Simulation summary

Ti on a Si site at the Si-terminated NiSi2(111)/O-terminated α-quartz SiO2(0001) coincidence interface (one solute atom per 0.88 nm², matched at 7:4 surface cells, rotated by 19.1°, SiO2 strained by 2.4% and 2.4%) was studied in RPBE (remark: the same calculation in r2SCAN missed its lab check; an idealized interface, with no sites tried inside the SiO2; the partner has distorted; the conductor would break within itself first; the bare oxygen-rich face may have a lower form), where its Rice-Wang change in work of separation per solute atom, solute on the NiSi2 fracture surface (negative if embrittling) equals -0.07 eV.
Co at the coincidence interface of Cu(111) with Al-terminated wurtzite AlN(0001) (one solute atom per 0.72 nm², matched at 13:9 surface cells, rotated by 13.9°, AlN strained by -2.2% and -2.2%) was studied in DFT (PBEsol) (remark: the same calculation in r2SCAN missed its lab check; an idealized interface, with no sites tried inside the AlN; the host has moments that may be an artifact; the conductor would break within itself first; includes a transfer of charge that parted faces wouldn't have), where its Rice-Wang change in work of separation per solute atom, solute on the AlN fracture surface (negative if embrittling) equals 0.63 eV.